| Compound | Space group | Case | Functional | Remark | Result |
|---|---|---|---|---|---|
| cubic In₂O₃ | - | Co(In) defect, charge -1, spin 3/2, on the In site with 6 O at a mean 2.19 Å, about C2 symmetry, nucleus: In with 6 O at 2.16 to 2.21 Å, 3.78 Å from the atom with the most spin, mean of 2 alike | HSE | - | indium-115 quadrupole coupling constant eQV_zz/h 155 MHz; nuclear quadrupole coupling asymmetry η 0.12; Voronoi spin population of the atom 0.002 electrons; spin-up minus spin-down s occupation in the atom's PAW sphere 0.001 electrons; net p-electron spin within the atom's projector augmented-wave sphere 0.001 electrons |
| 4H-SiC(0001):H (1 ML H on the top Si layer) after substitution of 1.0 H nm⁻² by Br | - | 0.98 nm² supercell | r2SCAN+rVV10 | on the hexagonally stacked one of this polytype's two terraces | number of broken back bonds per cell 0 |
| antipolar Pbca phase of ZrO₂ with Y and Nb substituted on 6.25% and 6.25% of the cation sites, respectively | - | εxx = εyy = +2% referred to the polar phase's (001) plane, this phase's own lowest-energy orientation, one SQS realization, Zr₂₈Y₂Nb₂O₆₄ | r²SCAN | not checked against measurements | relative energy with respect to the ferroelectric Pca2_1 film -7.7 meV per formula unit |
| hydroxylated (1̄11) surface of monoclinic HfO₂, with 2.3 terminal and 2.3 bridging OH per nm², after 3.1 OH per nm² have been exchanged for Cl | - | one impact of a neutral 50 eV Ar atom, along the surface normal, aiming point 0.1 Å from the uppermost Hf atom, trajectory missing O at the top by 1.87 Å and Hf 1.0 Å below the top by 0.10 Å, 0 K slab, depth d > 0 below the host's highest atom, d < 0 above it | r2SCAN molecular dynamics | the pseudopotentials make the closest collision's repulsion too high; the total energy wasn't well conserved; one trajectory, not a mean | total kinetic energy of the slab atoms after 0.8 fs 0.00 eV; total kinetic energy of the slab atoms after 5 fs 0.00 eV; total kinetic energy of the slab atoms after 9.2 fs 0.00 eV; total kinetic energy of the slab atoms after 13.4 fs 0.02 eV; total kinetic energy of the slab atoms after 17.7 fs 0.18 eV; total kinetic energy of the slab atoms after 23.6 fs 5.00 eV |
| GaN | - | Ca(Ga)–Be(Ga) center, spin-polarized, total moment 1 μB at charge state +1 and 0 μB at charge state 0 | HSE06 + one-dimensional multiphonon theory | other routes probably dominate; such values missed their lab check badly, and real capture can be far faster | electron-capture cross section of the +1 charge state at 300 K, direct multiphonon process 3.9e-21 cm²; electron-capture cross section of the +1 charge state at 150 K, direct multiphonon process 1.1e-21 cm²; electron-capture cross section of the +1 charge state at 450 K, direct multiphonon process 2.4e-20 cm²; direct multiphonon rate coefficient for electron capture at T = 300 K into the defect with initial charge q = +1 1e-13 cm³/s; Eσ for electron capture near 300 K, initial charge state q = +1 0.09 eV |
| the reaction Ir(Me-amd)(CO)2* → Ir(CH3NC(CH3)NCH2)(CO)2* + H* on Ir(111) precovered with 5.6 CO per nm² | - | 1.61 nm² cell, Me-amd: N,N'-dimethylacetamidinate | harmonic transition-state theory on rev-vdW-DF2 | this method missed its lab check on clean surfaces' barriers; may be too fast, as any rise to the separated fragments isn't counted | log10 of the forward rate constant in s⁻¹ at 200 °C 2.9; log10 of the forward rate constant in s⁻¹ at 300 °C 4.3; log10 of the forward rate constant in s⁻¹ at 400 °C 5.4 |
| Re diffusion in bulk bcc W | - | - | GGA-PBEsol | the same calculation in r2SCAN missed its lab check | migration barrier of the Re_W–V_W complex 1.76 eV |
| sublimation 1/2 Al2(C9H14N2)2(Me)2(s) → AlC10H17N2(g) (C9H14N2 has SMILES CC(C)(C)[N-]Cc1ccc[n-]1) | - | molecular solid crystallizing in C2/c, primitive cell containing 4 formula units | r2SCAN+rVV10//rev-vdW-DF2 | the same calculation in rev-vdW-DF2 missed its lab check on differences between like compounds | ΔE_sub (static, no vibrations) 205.0 kJ mol⁻¹; heat of sublimation at 298 K (approximated as static energy − 2RT) 200.0 kJ mol⁻¹ |
| clean Ru(0001) surface | - | band of the skeletal bend at C bonded to O, two Ru and W (mixed with the skeletal bend at C bonded to O and W; skeletal bend at W bonded to five C and four Ru; the highest in wavenumber of 3 such; one mode per cell) at the reacting site after the step W(CO)6 → W(CO)5* + CO*, 1.0 nm² surface cell | r2SCAN+rVV10 | the product may have lower forms | contribution of the assigned motion to the band 29 % |
| gaseous GaMe2(OSiMe3) | - | name: dimethyl(trimethylsiloxo)gallium | binary-encounter-Bethe (BEB) theory on G0W0 levels//ωB97X-D3(BJ) | not checked against measurements | total cross section for ionization by electron impact at 10 eV 0.0192 Å²; total cross section for ionization by electron impact at 12 eV 0.674 Å²; total cross section for ionization by electron impact at 15 eV 3.02 Å²; total cross section for ionization by electron impact at 20 eV 8.75 Å²; total cross section for ionization by electron impact at 30 eV 16.6 Å²; total cross section for ionization by electron impact at 50 eV 23.0 Å² |
| α-Al₂O₃(0001), hydroxylated, 15.3 bridging OH groups/nm² | - | reaction O-H* + Cu(dmap)2 → O-Cu(dmap)* + Hdmap (first ligand exchange; dmap = 1-dimethylamino-2-propoxo), 1.37 nm² supercell | r2SCAN+rVV10 | - | zero-point vibrational energy (ZPVE) correction to the barrier height, measured from the adsorbed state -0.10 eV; zero-point energy correction to the transition-state energy relative to the separated reactants -0.11 eV; zero-point energy correction to the adsorption energy before reaction -0.01 eV; difference in zero-point energy between the separated products and the separated reactants (products minus reactants) 0.00 eV |
| beta-Ga₂O₃ | C2/m, no. 12 | V(Ga)–F(O) center, CN(Ga site) = 4 O at 1.84 Å on average, CN(O site) = 3 Ga at 1.91 Å on average, total moment 1 μ_B in the -1 charge state and 0 μ_B in the -2 charge state, using the metastable structure of the -2 charge state | HISS | this method missed its lab check | (2−/−) defect level above the top of the valence band 2.91 eV; (2−/−) defect level below the bottom of the conduction band 2.48 eV |
| a-SiO₂ at a surface coverage of 4.1 OH/nm² | - | reaction O-H* + (O)2Ta(NMe2)3* → (O)3Ta(NMe2)2* + HNMe2 (later ligand exchange; following O-H* + Ta(NMe2)5 → O-Ta(NMe2)4* + HNMe2 and then O-H* + O-Ta(NMe2)4* → (O)2Ta(NMe2)3* + HNMe2; the grafted Ta is bonded to two O of the surface), cell area 1.45 nm² | RPBE//r2SCAN+rVV10 | r2SCAN+rVV10 missed its lab check on barriers; a higher saddle may lie on the way; one patch of a glass that a learned potential made | reaction barrier 0.62 eV; transition-state energy relative to the adsorbed products 0.87 eV; overall ΔE‡ including the desorption step (greatest rise from any state to any that follows it) 0.62 eV |
| SiO₂ on strained Si₀.₇₅Ge₀.₂₅(110), lattice-matched in-plane to Si | - | Si dangling bond (backed by three Si, a centre of the Pb family) near the interface, 0.9 Å into the Si0.75Ge0.25 from interface 1, total charge -1, reaction: Si-H + H in a bond of the channel → bare Si + H2 | HSE | one path at one site in one model; the bonds that change differ from those named; this method missed its lab check | energy of the initial state relative to the neutral dangling bond alone, H2 in the gas and an electron at the conduction edge of Si0.75Ge0.25 -0.03 eV; energy of the transition state relative to the neutral dangling bond alone, H2 in the gas and an electron at the conduction edge of Si0.75Ge0.25 0.73 eV; energy of the final state relative to the neutral dangling bond alone, H2 in the gas and an electron at the conduction edge of Si0.75Ge0.25 -0.17 eV |
| HfZrO₄ | Pc, no. 7 | Sr(Hf) defect, spin-polarized, total moment 1 μB at charge state -1 and 0 μB at charge state -2 | DD-r2SCAN | one charge is never the lowest (negative U) | ΔQ in the one-dimensional configuration coordinate diagram (-1/-2) 3.23 amu^½ Å; maximum atomic displacement between charge states -1 and -2 0.29 Å |
| CH₂CNH adsorbed on Al/Cu-terminated η2-CuAl(001) (axes b < c < a) | - | - | detailed balance with unit sticking on r2SCAN+rVV10//rev-vdW-DF2 | the same calculation in rev-vdW-DF2 missed its lab check on binding energies | log10(kd/s⁻¹) for desorption at 200 °C -11.5; log10(kd/s⁻¹) for desorption at 300 °C -6.3; log10(kd/s⁻¹) for desorption at 400 °C -2.6 |
| Al(CH₃)₃ adsorbed on the Mo(110) surface precovered with 10.7 × 10^14 O atoms/cm² | - | supercell area of 1.12 nm² | rev-vdW-DF2 | an adsorbed state may be short-lived; it may split as it lands; the layer has a lower arrangement that the search missed | Bader net charge Q_ads 0.31 e; adsorbate-induced work function change -0.60 eV; highest-frequency harmonic mode of the adsorbate 3010 1/cm |
| neutral Si–Ge bond hydrolysis in Si(GeH₃)(OH)₂–GeH₃ (SiGe cluster model) in water | - | neat H₂O, associative path, 3 added explicit H₂O | ωB97M-V/SMD//B3LYP-D4 | this method missed its lab check | Gibbs energy of activation Δ‡G for TS1 measured from the isolated reactants (formation of the Si-O bond, 25 °C) 58.1 kJ mol⁻¹; Gibbs free energy of the first intermediate (adduct) relative to the separated reactants at 25 °C 54.3 kJ mol⁻¹; relative Gibbs energy of TS2 (Si-Ge cleavage and H transfer, 25 °C, separated reactants = 0) 69.8 kJ mol⁻¹; relative free energy of the bond-cleaved second intermediate bearing a new group on its center (25 °C, sum of isolated reactants set to zero) 46.0 kJ mol⁻¹ |
| surface reaction CH₂C(O)CHC(CH)O* + O* ⟶ CH₂C(O)CHC(C)O* + OH* on the Rh(100) slab | - | - | r2SCAN+rVV10//rev-vdW-DF2 | the same calculation in rev-vdW-DF2 missed its lab check | activation energy relative to the separately adsorbed reactants 1.17 eV |
| GaP | F-43m | interstitial Ni at the Ga core of the 90° Shockley partial, Burgers vector 1/6⟨112⟩, line along ⟨110⟩, glide plane (111), core structure: glide set, with the double-period reconstruction, one defect per 15.4 Å of line | r²SCAN | not checked against measurements; includes the potential of a charged line, which depends on the cell | (+2/+1) transition level above the bulk valence band maximum for the defect at the dislocation core 0.69 eV; (+1/0) transition level above the bulk valence band maximum for the defect at the dislocation core 1.01 eV |
| amorphous multicomponent oxide with In, Ga and Zn cations in a mole ratio of 1:2:1 | - | Ga atom (neighbours O at 1.87, 1.88 and 1.89 Å; H at 1.55 Å; nearest metal Zn at 2.80 Å; 1.55 Å from the defect) at an O vacancy holding one H (charge +1; as H on metal; the missing O was bonded to 1 In and 2 Ga; nearest metals Ga at 1.6 Å, Ga at 2.8 Å, In at 2.8 Å, In at 2.9 Å and Zn at 3.2 Å) | r²SCAN | not checked against measurements; a learned potential made the glass; without the cell's charged background, about 0.2 eV higher per unit of positive charge; with the core hole its sign may differ | initial-state Ga 1s core-level shift (CLS) from the mean Ga binding energy in the defect-free film 0.09 eV; Ga 1s binding energy shift without final-state effects, relative to the same atom in the absence of the defect 0.17 eV |
| splitting of surface-bound AlI₃ into adsorbed AlI₂ and one iodine adatom on the aluminum-terminated (110) face of Al₃Ti precovered with 8.6 bromine atoms per square nanometer | - | supercell area of 1.4 nm² | harmonic transition-state theory on RPBE//rev-vdW-DF2 | the surface itself rearranges; the layer rearranges into a lower form than its reference; an adsorbed state may be short-lived; it may split as it lands; the layer has a lower arrangement that the search missed; counts from the reactant's rearranged layer; the top may be too high, as its layer is in a higher form than the reactant's; may include a further rebuilding of the surface; may be too fast, as any rise to the separated fragments isn't counted | log10 of the forward rate constant in s⁻¹ at 200 °C -8.8; log10 of the forward rate constant in s⁻¹ at 300 °C -5.1; log10 of the forward rate constant in s⁻¹ at 400 °C -2.6 |
| bare ZrN(100) | - | ordered monolayer of the thiol C10H5F17S (R-SH → RS* + ½ H2, R = 1H,1H,2H,2H-perfluorodecyl) | optB88-vdW on rev-vdW-DF2 geometries | not checked against measurements; a small difference, which magnifies errors | incremental reaction energy per added molecule (2.73 → 3.18 nm⁻², negative if exothermic) -2.3 eV; incremental reaction energy per added molecule (3.18 → 3.82 nm⁻², negative if exothermic) -2.9 eV |
| bare Al(111) | - | W atom (in F5W; bonded to 5 F, and to Al of the surface) of the adsorbed product of the step WF6 → WF5* + F*, coverage 0.91 per nm² | r2SCAN ΔSCF on r2SCAN+rVV10 geometries | not checked against measurements; the product may have lower forms; less sure for a transition metal in a compound | work-function-corrected W 4f7/2 binding energy shift vs. W with 6 bonded F neighbours in WF₆ vapour (Φ of the adsorbate-free surface added) -8.99 eV; initial-state W 4f7/2 binding energy shift (vs. W bound to 6 F in gaseous WF₆, work function of the adsorbate-free surface added) -4.31 eV; final-state (FS) term of the W 4f7/2 CLS (ref. W bound to 6 F in WF₆ gas, adsorbate-free surface WF added) -4.68 eV |
| Ge | Fd3̄m, no. 227 | N on Ge's site at the perfect screw dislocation, Burgers vector 1/2⟨110⟩, line along ⟨110⟩, core structure: glide set, reconstructed with a double period, one defect per 16.1 Å of line | HSE06 on r2SCAN geometries | the same calculation in r2SCAN missed its lab check in Si; an electronic state is unsure | defect–dislocation interaction energy, attraction counted as positive, Fermi energy 0.17 eV above the valence band edge 1.30 eV; defect–dislocation interaction energy, attraction counted as positive, Fermi energy 0.42 eV above the valence band edge 1.67 eV |
| monoclinic (P21/c) HfO2 with Si on 6.25% of the cation sites and Sn on 6.25% of the cation sites | - | stress-free, one quasi-random Hf28Si2Sn2O64 cell | DFT-LDA | not checked against measurements; the polar phase is strongly distorted | total energy relative to the ferroelectric orthorhombic phase (Pca21) -40.0 meV per formula unit |
| OH-terminated amorphous InGaZnO₄ (6.9 OH nm⁻²) | - | band of the Ga-O stretch of O bonded to Ga, Hf, In and Zn (mixed with the Zn-O stretch of O bonded to Ga, Hf, In and Zn; one mode per cell) at the reacting site after the step O-HfCl3* + H2O → O-HfCl2(OH)* + HCl (earlier: HfCl4 binds at O-H and loses Cl as HCl), 1.2 nm² surface cell | rev-vdW-DF2 | not checked against measurements; one small patch, and a learned potential made the glass; other bonds also changed, which the equation doesn't show; the product may have lower forms | IR band intensity per simulation cell (electric field along the surface normal) 1.0 km/mol |
| complex of one oxygen vacancy and 2 hydrogen atoms near the a-Al₂O₃/a-SiO₂ interface | - | at a depth of 1.7 Å in amorphous SiO₂ from interface 1 | HSE | one site in one model; the passivant doesn't stay bonded at the defect | net spin magnetic moment in charge state +4 0.00 μB |
| MoO2Cl2 adsorbed on Si-terminated tetragonal MoSi2(112) precovered with 6.5 CH3 per nm² | - | 1.24 nm² cell | rev-vdW-DF2 | this method missed its lab check on clean surfaces; the surface itself rearranges; the layer rearranges into a higher form than its reference, and a lower one may exist; it may split as it lands; the layer has a lower arrangement that the search missed; may include a further rebuilding of the surface | binding energy to the surface (negative if bound) -2.50 eV |
| NiSi₂ | Fm3̄m, no. 225 | iridium diffusing by the vacancy mechanism, Ni sublattice, paired with V_Ni, rich limits at the elemental references or the onset of spontaneous vacancy formation, other compounds not considered | optB86b-vdW on r2SCAN geometries | the same calculation in r2SCAN missed its lab check; an upper bound; diffusion in real samples may be far faster | Ea for diffusion, equilibrium cv, Ni-rich 6.22 eV; Ea for diffusion, equilibrium cv, Si-rich 5.24 eV |
| H₃PO₄-mediated Si–N bond cleavage in the SiF₃-N(SiH₃)₂ cluster model of SiN_x in water | - | plus 4 explicit H2O, etchant conc. 1 M, proceeding associatively | ωB97M-V/SMD//B3LYP-D4 | this method missed its lab check; ωB97M-V's Si-N barriers are far below those from measured etch rates | gas-phase electronic term ΔE‡_gas of the Gibbs energy of activation at 25 °C -45.8 kJ mol⁻¹; implicit solvation contribution to the free energy barrier at 25 °C 20.2 kJ mol⁻¹; ΔZPE‡ at 25 °C 0.4 kJ mol⁻¹; thermal enthalpy term ΔH‡_therm of the Gibbs energy of activation at 25 °C -1.8 kJ mol⁻¹; entropic component of the activation free energy (−TΔS, 25 °C) 62.3 kJ mol⁻¹ |
| amorphous GaZnO_x (Ga/Zn = 2/1) | - | O atom (bonded to 3 Ga at 1.89 to 1.92 Å), defect-free quenched configuration #3 | LAK on r2SCAN geometries | such values missed their lab check; a learned potential made the glass | C_Q (e²qQ/h) of ¹⁷O 5.64 MHz |